Computed values

LiNbO3-type MgTiO3 (space group R3c) by r2SCAN with spin–orbit coupling → valence-band spin-splitting energy 1 meV, CB spin splitting 15 meV